{"formula": "NiSi", "sg": "Pnma", "case": "As-O pair (As on Si's site and O off-centre on a vacant Ni site), MnP type structure, 96-site supercell, 4.59 Å apart, on lattice sites 3.48 Å apart, sharing no host neighbours, O beside 3 Si", "xc": "r2SCAN", "change in relaxation volume upon pair formation [Å3]": -0.1, "max. displacement of a matrix atom [Å]": 0.31, "Bader charge on As [e]": -0.12, "closest As-Ni contact [Å]": 2.30, "distance of the arsenic atom from its nominal lattice position [Å]": 0.04, "Bader charge on O [e]": -1.74}